Computed values

[r²SCAN with HSE06's shift] amorphous Ta0.52Ga0.26Zn0.22O1.91 (remark: a learned potential made the glass): calculated E_g (Tauc) = 4.72 eV, refractive index (633 nm) = 2.026
[r²SCAN with HSE06's shift] amorphous Al82Sr13Zr5 oxide (remark: a learned potential made the glass): calculated E_g (Tauc) = 5.60 eV, refractive index (633 nm) = 1.696
[r²SCAN with HSE06's shift] amorphous Hf0.53Nb0.28Si0.19O2.14 (remark: a learned potential made the glass): calculated E_g (Tauc) = 4.53 eV, refractive index (633 nm) = 2.015
[r²SCAN with HSE06's shift] amorphous Ta41Al36Zr15Si8 oxide (remark: a learned potential made the glass): calculated E_g (Tauc) = 5.02 eV, refractive index (633 nm) = 1.941
[r²SCAN with HSE06's shift] amorphous Hf0.5Al0.36Si0.14O1.82 (remark: a learned potential made the glass): calculated E_g (Tauc) = 5.76 eV, refractive index (633 nm) = 1.881
[r²SCAN with HSE06's shift] amorphous Ge0.18Sb0.26Se0.56 (remark: a learned potential made the glass; this method failed a lab check: Tauc gap, between like materials): calculated E_g (Tauc) = 1.22 eV
[r²SCAN with HSE06's shift] amorphous Ge0.15As0.09Te0.26Se0.5 (remark: a learned potential made the glass; this method failed a lab check: Tauc gap, between like materials): calculated E_g (Tauc) = 1.13 eV
[r²SCAN with HSE06's shift] amorphous Al69Ti16Hf15 oxide (remark: a learned potential made the glass): calculated E_g (Tauc) = 4.51 eV, refractive index (633 nm) = 1.883
[r²SCAN with HSE06's shift] amorphous Si0.8Sr0.2O1.8 (remark: a learned potential made the glass): calculated E_g (Tauc) = 6.65 eV, refractive index (633 nm) = 1.542
[r²SCAN with HSE06's shift] amorphous Ge0.24As0.37Se0.39 (remark: a learned potential made the glass; this method failed a lab check: Tauc gap, between like materials): calculated E_g (Tauc) = 1.13 eV
[r²SCAN with HSE06's shift] amorphous Sn55In19Zr18Al8 oxide (remark: a learned potential made the glass): calculated E_g (Tauc) = 2.92 eV, refractive index (633 nm) = 2.053
[r²SCAN with HSE06's shift] amorphous Si61Al31Ti8 oxide (remark: a learned potential made the glass): calculated E_g (Tauc) = 4.38 eV, refractive index (633 nm) = 1.571
[r²SCAN with HSE06's shift] amorphous Al0.39La0.37Mg0.24O1.38 (remark: a learned potential made the glass): calculated E_g (Tauc) = 5.44 eV, refractive index (633 nm) = 1.846
[r²SCAN with HSE06's shift] amorphous Ta0.72Hf0.28O2.36 (remark: a learned potential made the glass): calculated E_g (Tauc) = 4.63 eV, refractive index (633 nm) = 2.117
[r²SCAN with HSE06's shift] amorphous Al40Hf30Ta30 oxide (remark: a learned potential made the glass): calculated E_g (Tauc) = 5.03 eV, refractive index (633 nm) = 1.967
[r²SCAN with HSE06's shift] amorphous Hf0.73Al0.21Nb0.06O1.93 (remark: a learned potential made the glass): calculated E_g (Tauc) = 4.65 eV, refractive index (633 nm) = 2.056
[r²SCAN with HSE06's shift] amorphous Sn0.4Al0.24Zr0.23In0.13O1.81 (remark: a learned potential made the glass): calculated E_g (Tauc) = 3.56 eV, refractive index (633 nm) = 1.993
[r²SCAN with HSE06's shift] amorphous La0.85Al0.15O1.5 (remark: a learned potential made the glass): calculated E_g (Tauc) = 4.96 eV, refractive index (633 nm) = 2.035
[r²SCAN with HSE06's shift] amorphous Al0.43Te0.57O1.78 (remark: a learned potential made the glass): calculated E_g (Tauc) = 3.73 eV, refractive index (633 nm) = 1.971
[r²SCAN with HSE06's shift] amorphous Si0.64B0.24Al0.07Zn0.05O1.79 (remark: a learned potential made the glass): calculated E_g (Tauc) = 6.88 eV, refractive index (633 nm) = 1.479
[r²SCAN with HSE06's shift] amorphous silicon strontium oxynitride (Sr/(Si+Sr) = 0.3, N/(N+O) = 0.67) (remark: a learned potential made the glass): calculated E_g (Tauc) = 4.15 eV, refractive index (633 nm) = 1.890
[r²SCAN with HSE06's shift] amorphous Si77Al18Y5 oxynitride with 46% N (remark: a learned potential made the glass): calculated E_g (Tauc) = 5.21 eV, refractive index (633 nm) = 1.788
[r²SCAN with HSE06's shift] amorphous Hf0.54Ta0.46O2.23 (remark: a learned potential made the glass): calculated E_g (Tauc) = 4.80 eV, refractive index (633 nm) = 2.135
[r²SCAN with HSE06's shift] a-Si–Ba–Al–Zr–O (17 at.% Si, 8.1 at.% Ba, 5.9 at.% Al, 5.9 at.% Zr and 63 at.% O) (remark: a learned potential made the glass): calculated E_g (Tauc) = 5.83 eV, refractive index (633 nm) = 1.683